[r2SCAN with semicore states] amorphous InGaZnO4 generated with a cooling rate of 270 K/ps, Zn atom (bonded to 4 O at 1.99 to 2.11 Å), sample 8, generated by quenching, no defect introduced (remark: such values missed their lab check; a learned potential made the glass): electric quadrupole interaction constant C_Q(⁶⁷Zn) = 35.3 MHz